When trigonal CaCd2As2(0001) grown on cubic Cs2TeBr6(111) is calculated with r²SCAN+rVV10, the work of separation W_sep is 0.381 J m⁻², the minimum interfacial distance is 3.03 angstrom and the dipole-induced potential shift at the interface is 0.454 eV.
We ran r²SCAN+rVV10 on Pnma Co2Si(100) on P63mc CdS(11-20) (remark: this method failed a lab check: work of separation) and found that its work of separation W_sep is 2.17 J m⁻².